PBEsol run on Ni₃Cu₇ (C2/m) finished: energy of formation = 0.02 eV/atom
r2SCAN run on Fr₃CuAg₂P₂ (C2/m) finished: energy of formation = -0.35 eV/atom
RPA@r2SCAN run on CaSF (C2/m) finished: energy of formation = -2.78 eV/atom
LAK run on Ti₃Sb₄ (I4/mmm) (remark: doubtful: it includes the strain energy of another functional's geometry) finished: energy of formation = -0.23 eV/atom